rev-vdW-DF2 run on NbTaC2 (space group P4/mmm) finished: electronic DOS in a window of about ±0.4 eV centered on the Fermi energy = 0.334 states/eV per atom
HSE12 run on Al2Sc6O (space group Fm-3m), carbon at the oxygen position (C_O), on 1 of 4 sublattice sites finished: electronic DOS in a window of about ±0.4 eV centered on the Fermi energy = 0.713 states/eV per atom